First-principles data

## the gas-phase reaction B(SiMe3)3 → B(SiMe3)2 + SiMe3
a collision-limit estimate on CCSD(T)//PBE0-D3(BJ) results
remark: not checked against measurements
common logarithm of an upper bound on the high-pressure-limit rate constant in s⁻¹ at 200 °C: -17.3
common logarithm of an upper bound on the high-pressure-limit rate constant in s⁻¹ at 300 °C: -10.6
common logarithm of an upper bound on the high-pressure-limit rate constant in s⁻¹ at 400 °C: -5.9

## stepped 4H-SiC(000-1) surface with bilayer steps, H-terminated except at the reaction site, reaction H(g) + CH3* → CH4(g) (abstraction by a radical) at a surface Si atom at a step's edge, H bonded to a neighbouring Si, A = 2.62 nm² per cell
r2SCAN+rVV10 results
change in the reaction energy on including ZPE, for separated reactants going to separated products: 0.20 eV

## the reaction Co(CH3NC(CH3)NCH2)* → Co* + CH3NC(CH3)NCH2* on Co/Si-terminated CoSi(100) precovered with 6.8 SiCl per nm², 1.17 nm² cell
r2SCAN+rVV10//rev-vdW-DF2 results
remark: the same calculation in rev-vdW-DF2 missed its lab check on clean surfaces' barriers; the energy of spin polarization is rev-vdW-DF2's; the layer has a lower arrangement that the search missed; the saddle has no imaginary mode on a rigid slab; the layer rearranges into a lower form than its reference; the slab's lower magnetic state isn't used
Ea from the adsorbed reactant: 0.17 eV

## aqueous conversion of [Cu(C5H5N)(H2O)4]²⁺ (square pyramidal, doublet, ligand bound by 1 ring N) to [Cu(C5H5N)(H2O)5]²⁺ (octahedral, doublet, ligand bound by 1 ring N), balanced by liquid water; ligand, in any protonation state: pyridine
PBE0-D3(BJ)/SMD//B3LYP-D4 with no outer waters results
remark: not checked against measurements
ΔG° at 25 °C: 4.8 kJ/mol

## gas-phase formation of Ti(SiH3)Br3 and HBr from TiBr4 and SiH4 by silylation
transition-state theory with Eckart tunneling on ωB97M-V//ωB97X-D3(BJ) results
remark: not checked against measurements
log10(k∞/cm³ molecule⁻¹ s⁻¹) at 100 °C: -39.1
log10(k∞/cm³ molecule⁻¹ s⁻¹) at 200 °C: -33.3
log10(k∞/cm³ molecule⁻¹ s⁻¹) at 300 °C: -29.5
log10(k∞/cm³ molecule⁻¹ s⁻¹) at 400 °C: -26.8

## metallic rhodium (Rh) (Fm-3m), self-supporting film (orientation (100), thickness 0.76 nm), 4 atomic layers thick, top surface covered by an ordered nitrogen overlayer at 6.9 atoms nm⁻², T = 300 K, current ∥ [001]
PBEsol on rescaled r2SCAN geometries results
remark: not checked against measurements
Sharvin conductance per unit width with EF shifted by -0.2 eV: 14.2 G₀/nm
Sharvin conductance per unit width with EF shifted by -0.1 eV: 15.8 G₀/nm
Sharvin conductance per unit width with EF shifted by +0.1 eV: 12.8 G₀/nm
Sharvin conductance per unit width with EF shifted by +0.2 eV: 14.0 G₀/nm

## pair of neutral Ne and Zr atoms in vacuum, head-on approach along the lowest potential curve found, at the stated c.m. energy
scalar-relativistic r2SCAN results
remark: not checked against measurements; r2SCAN's free Zr atom has a configuration that isn't the lowest in CCSD(T)
classical turning point at 1 eV: 2.020 Å
classical turning point at 3 eV: 1.756 Å
classical turning point at 10 eV: 1.467 Å
classical turning point at 30 eV: 1.199 Å
classical turning point at 100 eV: 0.905 Å

## indium gallium zinc oxide (InGaZnO4) (P2/m), gallium–oxygen divacancy (V_{Ga}–V_{O}), Ga and Zn ordered in rows, charge 0, spin 1/2, on the O site with 2 Ga and 2 Zn at a mean 1.99 Å, about C1 symmetry, nucleus: Zn with 4 O at 1.91 to 2.00 Å, 2.34 Å from the atom with the most spin
HSE results
⁶⁷Zn quadrupolar coupling constant CQ: -14.4 MHz
electric field gradient asymmetry parameter: 0.54
spin-up minus spin-down electron count in the atom's Voronoi cell: 0.014 electrons
s-orbital spin population in the atom's PAW sphere: -0.006 electrons
atomic p spin population ρp (PAW sphere): -0.005 electrons
d-orbital spin population in the atom's PAW sphere: 0.025 electrons

## SiH2I⁺ formation from gas-phase SiH2ClI (e⁻ + SiH2ClI → SiH2I⁺ + Cl + 2e⁻)
B2GP-PLYP-D3(BJ)//ωB97X-D3(BJ) results
remark: not checked against measurements
thermochemical threshold at 0 K: 12.09 eV

## pair of neutral Ga and Tc atoms in vacuum, ΔE = E_pair − ΣE_atom, lowest electronic state identified
scalar-relativistic PBE0 results
remark: not checked against measurements
interaction energy at a separation of 0.3 Å: 8431.2 eV
interaction energy at a separation of 0.35 Å: 5668.5 eV
interaction energy at a separation of 0.4 Å: 3920.4 eV
interaction energy at a separation of 0.45 Å: 2814.1 eV
interaction energy at a separation of 0.5 Å: 2070.1 eV
interaction energy at a separation of 0.6 Å: 1084.9 eV

## a free-standing (001) film of 6 cation layers cut from polar orthorhombic (Pca21) HfO2, polar axis c, with 1 HCl taken up on each face per 26 Å² cell, faces named by its polarization as cut
r2SCAN+rVV10 results
remark: not checked against measurements; the film left that phase as it relaxed, and what it became depends on the search
out-of-plane distance between metal-ion layers 1 and 2, numbered from the positively poled face: 2.602 Å
out-of-plane distance between metal-ion layers 2 and 3, numbered from the positively poled face: 2.588 Å
out-of-plane distance between metal-ion layers 3 and 4, numbered from the positively poled face: 2.586 Å
out-of-plane distance between metal-ion layers 4 and 5, numbered from the positively poled face: 2.581 Å
out-of-plane distance between metal-ion layers 5 and 6, numbered from the positively poled face: 2.544 Å

## Al substituting for Hf at the 180° domain wall on (110) in ferroelectric orthorhombic (Pca2_1) Hf0.5Zr0.5O2, with the tetragonal pattern reversed and the polar layers in register, cations ordered in planes that alternate along c, charge -1, defect at (0.5, 0.5, 0) of the non-polar parent's cell, one defect per 74 Å² of wall, wall moving with oxygen crossing the cation plane
r2SCAN on r2SCAN+rVV10 geometries results
remark: not checked against measurements; depends on the cell's width
domain-wall motion barrier without the defect, for the same wall area: 0.262 eV

## slab model of the orthorhombic Pca21 ZrO2 (110) surface (free-standing, 8 cation layers), polar axis along c, 5 H2O adsorbed on each surface per 37 Å² cell
r2SCAN+rVV10 results
remark: not checked against measurements
average bond length in cation layer 1 from the surface (averaged over both surfaces): 2.145 Å
average bond length in cation layer 2 from the surface (averaged over both surfaces): 2.137 Å
average bond length in cation layer 3 from the surface (averaged over both surfaces): 2.146 Å
average bond length in cation layer 4 from the surface (averaged over both surfaces): 2.144 Å

## gas-phase reaction Al(tBu)3 → AlH(tBu)2 + Me2C=CH2
PBE0-D3(BJ) results
absolute wavenumber of the transition state's imaginary normal mode: 715 1/cm
C-H distance of the breaking bond at the TS: 1.712 Å
Al-C distance of the breaking bond at the TS: 2.198 Å
dTS(Al-H), forming bond: 1.669 Å

## reaction IrCp(CO)2* + O* → Ir(cyclo[CCHCHCHCH])(CO)2* + OH* on Ir(111)
harmonic transition-state theory on RPBE//rev-vdW-DF2 results
200 °C forward rate constant per site at unit coverages, log10(k/s⁻¹): 1.9
300 °C forward rate constant per site at unit coverages, log10(k/s⁻¹): 4.0
400 °C forward rate constant per site at unit coverages, log10(k/s⁻¹): 5.5
log10 of the backward rate constant in site⁻¹ s⁻¹ at 300 °C and unit coverages: 2.4

## bixbyite In2O3 (Ia-3), Co on In's site, charge 0, spin 2, on the In site with 6 O at a mean 2.18 Å, about S6 symmetry, nucleus: Co with 6 O at 2.06 to 2.08 Å, part of the defect and with the most spin
DD-PBE0 on HSE06 geometries results
remark: not checked against measurements
⁵⁹Co NQCC: -189 MHz

## gas-phase reaction Mn(MeCp)2 → Mn(MeCp) + MeCp
PBE0-D3(BJ) results
remark: a ground state's spin is unsure
shortest Mn-C separation between the reactant's central atom and its leaving ligand: 2.069 Å
longest Mn-C contact to the leaving ligand before dissociation, in the reactant: 2.167 Å
total Wiberg-Mayer bond order to the leaving ligand: 1.44
Bader charge of the leaving ligand in the reactant: -0.47 e
electronic dissociation energy to unrelaxed fragments: 359 kJ/mol

## bare AlN(10-10), F atom (in F4W; bonded to W; F-W 1.83 Å) of reacted WF6 (split into F4W (on Al and N) and 2 × F (on Al)), coverage 1.08 per nm²
HSE06 ΔSCF on r2SCAN+rVV10 geometries results
remark: its lab check passed, but had no case like this; other products may be lower
F 1s BE (vs. E_vac of the adsorbate-free surface, one-point calibration to experiment): 689.31 eV

## Zr2PbC MAX phase
r²SCAN results
unit-cell edge length a: 3.408 Å
unit cell dimension c: 14.848 Å
lab value: a = 3.38, c = 14.66 Å (MAX phase)

## an isolated pair of neutral Li atoms, lowest electronic state found, relative to the separate atoms
scalar-relativistic CCSD(T) results
remark: not checked against measurements
interaction energy at a separation of 0.25 Å: 203.0 eV
interaction energy at a separation of 0.3 Å: 147.5 eV
interaction energy at a separation of 0.35 Å: 109.5 eV
interaction energy at a separation of 0.4 Å: 82.25 eV
interaction energy at a separation of 0.45 Å: 62.34 eV
interaction energy at a separation of 0.5 Å: 47.64 eV

## monoclinic (P21/c) HfO2 with Ni on 3.12% of the cation sites and compensating vacancies on 1.56% of the O sites, stress-free, one quasi-random Hf31NiO63 cell
GGA-PBEsol results
remark: not checked against measurements
shortest edge length of the pseudo-cubic unit cell: 5.097 Å
middle pseudocubic lattice parameter: 5.167 Å
longest pseudocubic lattice parameter: 5.272 Å

## bare Cu(110) facet, reaction SiMe3(NMe2) → SiMe3* + NMe2* (dissociative adsorption), 1.08 nm² supercell
rev-vdW-DF2//r2SCAN+rVV10 results
remark: not checked against measurements
adsorption energy before reaction (negative if bound): -0.91 eV
reaction energy ΔE, separated reactants → product: -0.72 eV

## transition structure for gas-phase silyl-group transfer between TiCl4 and SiH2Cl2 to form Ti(SiHCl2)Cl3 and HCl, on the singlet potential energy surface
ωB97X-D3(BJ) results
forming H–Cl bond length: 1.42 Å
BO_Mayer(H–Cl) of the forming bond: 0.58

## otherwise H-passivated Si(001)-2×1 surface with non-rebonded SB steps, reaction Si2H5* + H* → SiH2* + SiH4(g) (elimination from an adsorbed fragment; the group's SiH3 leaves with the other site's H) at two neighbouring atoms of a step's edge (Si-Si2H5 and Si-H), 4.73 nm² supercell
rev-vdW-DF2//r2SCAN+rVV10 results
remark: not checked against measurements
E_act: 2.52 eV
reverse reaction barrier relative to the adsorbed product state: 0.27 eV